Computed values

revPBE run on LiZnF3 (space group Cmcm) finished: calculated band gap = 4.50 eV
WC run on Tl3NbSe4 (space group I-43m) finished: calculated band gap = 2.06 eV